At the PBE+D3(BJ) level, W3TaS4Se4 (P3m1) shows a volume per atom of 18.9 Å^3/atom.
At the r2SCAN meta-GGA level, AlInGa6Sb8 (F-43m) shows a volume per atom of 29.7 Å^3/atom.